When an In atom (neighbours O at 2.11, 2.14, 2.32, 2.43 and 2.56 Å; H at 1.79 Å; nearest metal Ga at 3.01 Å; 1.79 Å from the defect) at interstitial H (charge -1; as H on metal; nearest metals In at 1.8 Å, Ga at 2.8 Å, In at 3.1 Å, In at 3.1 Å and Zn at 3.2 Å) in low-density a-InGaZnO4 (ρ = 4.75 g/cm³) is calculated with r²SCAN (remark: not checked against measurements; a learned potential made the glass; usually not the lowest form at this charge; without the cell's charged background, about 0.2 eV higher per unit of positive charge; with the core hole its sign may differ), the initial-state chemical shift of the In 1s binding energy from its mean in the defect-free film is 0.11 eV and the initial-state In 1s core-level shift (CLS) from the same atom's binding energy in the pristine structure is -0.34 eV.